Formula  Space group  Case  Method  ¹⁴N quadrupole coupling constant e²qQ/h [MHz]  Atomic spin population (Voronoi partitioning) [electrons]
beta-silicon nitride  No. 176  Vac_N-Ge_Si associate, charge 0, spin 1/2, on the N site with 3 Si at a mean 1.73 Å, about Cs symmetry, nucleus: N with 3 Si at 1.73 to 1.75 Å, 3.69 Å from the atom with the most spin, mean of 2 alike  r²SCAN on HSE06 geometries  -2.28  0.016